* Ti2PdNi3Al2 in P3m1, +2% axial strain in the [1-100] direction: DFT-PBEsol average volume per atom 13.7 Å³/atom
* CaAs4 in P2_1/c: GLLB-SC theoretical band gap 1.21 eV
* CdSiO3 in Pnma: DFT-r2SCAN theoretical density 6.791 g cm⁻³, mean nearest-neighbour distance 1.899 angstrom, cell parameter a 5.078 angstrom, unit-cell edge length b 7.171 angstrom, c 5.063 angstrom, ⟨d⟩ from the Si site to its 6 NNs 1.821 angstrom [observed: CdSiO3 (phase not stated): density = 4.928 g/cm³]
* Co2Sn3 in P-4c2: DFT-PBEsol formation energy -0.03 eV atom⁻¹
* RuCoNi2Al6 in P3m1: DFT-PBEsol average volume per atom 13.9 Å³/atom
* KSiN5O2 in P2_1/c: MACE-MPA-0 (machine-learned potential) average volume per atom 15.3 Å³/atom
* NaAlSiO4 in I-4, with the lattice vectors of AgAlSiO4: SevenNet-0+D3(BJ) (machine-learned potential) bulk elastic modulus 54 GPa [observed: unstrained NaAlSiO4 (calcium ferrite type, Pnma): bulk modulus = 220 GPa]
* KGeO2H in Cmcm: DFT-PBEsol (remark: without LO-TO splitting) highest-frequency Γ mode without LO–TO splitting 2066 cm⁻¹
* Al5InNP3As2 in Pm: SOGGA11 formation energy -0.53 eV atom⁻¹
* InAl3NAs3 in Pmm2: evGW0@r²SCAN theoretical band gap 1.15 eV
* B2 CoGa: DFT-HSE06 theoretical band gap 0.00 eV
* MnFe6Ge in P-6m2, +3.6% axial strain in the [11-20] direction: DFT-HSE06 net magnetization 2.57 Bohr magnetons per atom